Simulation summary

amorphous InGaZnO4 quenched at 270 K/ps, O atom (bonded to 1 In, 1 Ga and 2 Zn at 1.84 to 2.17 Å), defect-free quenched configuration #2 by LAK on r²SCAN geometries (remark: such values missed their lab check; a learned potential made the glass) => ¹⁷O QCC (C_Q) -2.27 MHz